Simulation summary

Q: What does r2SCAN give for BaSr2As2 (space group Pnma, No. 62)?
A: The ρ is 3.96 g/cm³, the decomposition energy ΔEd (compound minus competing phases) is 73 meV atom⁻¹ and the cohesive energy Ec is 3.55 eV atom⁻¹.

Task: estimate the r2SCAN+rVV10 result for LiSrSbF6 (space group Pmn21, No. 31).
Answer: ΔEf -3.1 eV atom⁻¹

Task: estimate the r2SCAN+U result for Li2CoTiO4 (space group P2/m, No. 10).
Answer: ρ 4.20 g/cm³ and decomposition energy ΔEd (compound minus competing phases) 36 meV atom⁻¹

Task: estimate the r2SCAN result for SrMn2As2 (space group P-3m1, No. 164).
Answer: calculated minimum direct energy gap 1.36 eV

Task: estimate the r2SCAN+rVV10 result for B12O17Cl2 (space group C2).
Answer: shear modulus G 26.9 GPa and Young's modulus E 66.8 GPa

Q: What does r2SCAN give for Cu5Co3Mn2S8 (space group I-42m, No. 121)?
A: The largest local moment is 3.91 μ_B, the net magnetization is 0.23 T and the magnitude of the spin polarization at the Fermi level is 100 %.

Task: estimate the r2SCAN+rVV10 result for BaNi2Ge2 (space group Pnma, No. 62).
Answer: ΔEf -0.5 eV atom⁻¹

Q: What does PBE give for RbNa2I3 (space group P-3m1, No. 164)?
A: The calculated band-gap energy is 3.5 eV.

Q: What does HSEsol give for Cs2LiScP2 (space group Ibam, No. 72)?
A: The net spin moment is 0.0 μB per atom.

Task: estimate the HSEsol result for HgIn2Te4 (space group I-42m, No. 121).
Answer: net spin moment 0.0 μB per atom

Task: estimate the r2SCAN result for Ba2YBiO6 (space group R-3, No. 148).
Answer: ρ 7.00 g/cm³, decomposition energy ΔEd (compound minus competing phases) -92 meV atom⁻¹ and cohesive energy Ec 5.43 eV atom⁻¹

Q: What does r2SCAN give for ScCuGe (space group P-6m2, No. 187)?
A: The compression modulus is 109 GPa.

Q: What does r2SCAN give for Hg9Cd (space group R32, No. 155)?
A: The cell volume per atom is 27 A^3/atom.

Q: What does r2SCAN give for BaV2F6 (space group P63/mcm, No. 193)?
A: The cell volume per atom is 16 A^3/atom.

Task: estimate the DD-r2SCANH with spin-orbit coupling result for Ag2PdCl5 (space group P-1).
Answer: DD-r2SCANH minimum direct gap minus fundamental gap 0.02 eV

Q: What does r2SCAN give for Cs2CrO3 (space group Cmcm, No. 63)?
A: The largest local moment is 1.37 μ_B, the net magnetization is 0.00 T and the energy gain of the FM state over the most stable alternative spin configuration is -76 meV per magnetic atom.

Task: estimate the r2SCAN+U result for Ca3Fe3O8 (space group Cm).
Answer: calculated minimum direct energy gap 0.51 eV

Q: What does r2SCAN give for GdNi2Ge2 (space group I4/mmm)?
A: The largest local moment is 7.12 μ_B, the net magnetization is 0.00 T, the magnitude of the spin polarization at the Fermi level is 0.0 % and the energy gain of the FM state over the most stable alternative spin configuration is -8 meV per magnetic atom.

Q: What does r2SCAN give for PrLuO3 perovskite (remark: 4f levels left out)?
A: The calculated band-gap energy is 5.0 eV.

Task: estimate the r2SCAN result for LaRhC2 (space group P41, No. 76).
Answer: net spin moment 0.0 μB per atom

Task: estimate the r2SCAN result for ScPtSn (space group Pnma).
Answer: ρ 9.99 g/cm³, decomposition energy ΔEd (compound minus competing phases) 82 meV atom⁻¹, cohesive energy Ec 5.35 eV atom⁻¹ and DOS(EF) 0.45 per eV per atom

Q: What does r2SCAN+rVV10 give for Li4Ni3Mn3O10 (space group P-1)?
A: The net spin moment is 0.0 μB per atom.

Q: What does r2SCAN+rVV10 give for Cs4MnSe4 (space group Ama2, No. 40)?
A: The cell volume per atom is 39 A^3/atom.

Task: estimate the r2SCAN result for CeTh3O8 (space group I4/mmm, No. 139).
Answer: cell volume per atom 14 A^3/atom